MgS4 in C2 by DFT-r2SCAN => high-frequency dielectric constant ε∞ (r2SCAN) 5.03
double perovskite Cs2AgGaBr6 in Fm-3m by DFT-r2SCAN => high-frequency dielectric constant ε∞ (r2SCAN) 4.56
chalcopyrite CuGaS2 by DFT-r2SCAN => high-frequency dielectric constant ε∞ (r2SCAN) 7.33 [observed: electronic permittivity = 6.15 (chalcopyrite)]
CsSb in P3_121 by DFT-r2SCAN => high-frequency dielectric constant ε∞ (r2SCAN) 6.44
Ra2SrMoO6 in R-3 by DFT-r2SCAN => high-frequency dielectric constant ε∞ (r2SCAN) 4.35
KBiS2 in R-3m by DFT-r2SCAN => high-frequency dielectric constant ε∞ (r2SCAN) 6.93
BeP2O6 in P2_1/c by DFT-r2SCAN => high-frequency dielectric constant ε∞ (r2SCAN) 2.43
tetragonal CsAgCl2 by DFT-r2SCAN => high-frequency dielectric constant ε∞ (r2SCAN) 2.97
Tl2HgGeSe4 in I-42m by DFT-r2SCAN => high-frequency dielectric constant ε∞ (r2SCAN) 9.19
LiF·2H2O in I-42d by DFT-r2SCAN => high-frequency dielectric constant ε∞ (r2SCAN) 1.93
BaSrPBr in R3m by DFT-r2SCAN => high-frequency dielectric constant ε∞ (r2SCAN) 4.98
CeMgF6 in Fm-3m by DFT-r2SCAN => high-frequency dielectric constant ε∞ (r2SCAN) 2.10
TaO2Cl in Cmcm by DFT-r2SCAN => high-frequency dielectric constant ε∞ (r2SCAN) 4.72
Rb2Se3 in Cmc2_1 by DFT-r2SCAN => high-frequency dielectric constant ε∞ (r2SCAN) 5.08
BaP3 in P2_1/c by DFT-r2SCAN => high-frequency dielectric constant ε∞ (r2SCAN) 9.01
SiP2O7 in P6_3/m by DFT-r2SCAN => high-frequency dielectric constant ε∞ (r2SCAN) 2.51